In4GaAs5 (R3m, no. 160) by PET-OMAD-S (machine-learned potential) => bulk modulus K 53 GPa
Ti5Sb (Cmmm) by DFT (PBEsol) => bulk modulus K 123 GPa
Ti2Pd2In (P4/mbm) by PET-MAD-S 1.6 (machine-learned potential) => bulk modulus K 135 GPa
Ag2CuSnS4 (I-4) by DFT (PBEsol) => bulk modulus K 72 GPa
Co2Pt2Cu (Imm2, no. 44) by EAM (force field) => bulk modulus K 194 GPa
Y3Rh2Au3 (P-62m, no. 189) by DFT (PBEsol) => bulk modulus K 116 GPa
RuPt2Ni2Al5 (P4mm) by DFT (PBEsol) => bulk modulus K 192 GPa
NbRuC (P4/nmm, no. 129) by DFT (PBEsol) => bulk modulus K 294 GPa
Ir4CoAl5 (P4/mmm) by DFT (r2SCAN) => bulk modulus K 235 GPa
La3Au3AlGa5 (Cm, no. 8) by PET-OMat-S (machine-learned potential) => bulk modulus K 69 GPa
La3Pt2NiIn3 (P-62m, no. 189) by DFT (PBEsol) => bulk modulus K 91 GPa
AgInSn2 (P4/mmm, no. 123) by DFT (PBEsol) => bulk modulus K 56 GPa
Pb5CdS6 (C2/m) by DFT (PBEsol) => bulk modulus K 61 GPa
HfZrTa2Sn2 (Fmm2, no. 42) by DFT (PBEsol) => bulk modulus K 143 GPa
Mg5Ga4Al4 (I4/m, no. 87) by DFT (PBEsol) => bulk modulus K 57 GPa
Al5PSb2As2 (Cm) by PET-MAD-S 1.6 (machine-learned potential) => bulk modulus K 61 GPa
PtNi2B (Cmcm) by DFT (PBEsol) => bulk modulus K 254 GPa
Ca2YLu3O8 (Cm, no. 8) by MACE-MPA-0 (machine-learned potential) => bulk modulus K 127 GPa
CoPdNi4 (P3m1, no. 156) by SevenNet-0 (machine-learned potential) => bulk modulus K 202 GPa
TaMoSe4 (Pmma) by rVV10 => bulk modulus K 46 GPa
Ca4PbTe5 (I4/mmm) by PET-MAD-S 1.6 (machine-learned potential) => bulk modulus K 41 GPa
TaRu3Co2Al4 (Amm2, no. 38) by DFT (r2SCAN) => bulk modulus K 214 GPa
La2GaAl2Si3 (Pm, no. 6) by PET-MAD-S 1.6 (machine-learned potential) => bulk modulus K 62 GPa
CaZn4Si3 (P4/mmm, no. 123) by PET-OMAD-S (machine-learned potential) => bulk modulus K 77 GPa